{"formula": "cobalt nickel hafnium silicide (CoNiHf3Si4)", "sg": "Cm", "xc": "PET-OMat-S (machine-learned potential)", "modulus of rigidity (Hill average) [GPa]": 61.82, "Young's modulus (Voigt–Reuss–Hill average) [GPa]": 164.7, "Poisson's ratio (Hill)": 0.333, "longitudinal wave velocity of the polycrystalline aggregate [km s⁻¹]": 5.132, "polycrystalline transverse sound velocity [km s⁻¹]": 2.571, "Debye temperature from elastic constants [K]": 347.4}
{"formula": "Mg2HgC3N6", "sg": "C2/m", "xc": "DD-r2SCANH", "calculated smallest direct gap [eV]": 3.702}
{"formula": "Sc-Rh-Pt-Sn compound ScRhPtSn", "sg": "I-4m2", "xc": "LDA", "density of states within about 0.2 eV of the Fermi energy [states/eV per atom]": 0.481, "mean magnitude of the group velocity on the Fermi surface [10⁵ m/s]": 2.715}
{"formula": "lithium rhodium selenide (LiRhSe2)", "sg": "P-3m1", "xc": "r2SCAN", "remark": "doubtful", "electron effective mass m* [mₑ]": 0.53}
{"formula": "FrKScAgCl6", "sg": "F-43m", "xc": "HSE06", "formation energy per atom [eV/atom]": -1.9}
{"formula": "scandium nickel oxide (ScNiO3)", "sg": "Pnma", "case": "FM", "xc": "r2SCAN", "magnetic moment per atom [Bohr magnetons per atom]": 0.2}
{"formula": "CsRb2MnO4", "sg": "I-42m", "xc": "MACE-MPA-0 (machine-learned potential)", "cell volume per atom [Å³ per atom]": 22}
{"formula": "titanium zirconium chromium nitride (TiZr2CrN4)", "sg": "R3m", "xc": "r2SCAN", "magnetic moment per atom [Bohr magnetons per atom]": 0.2}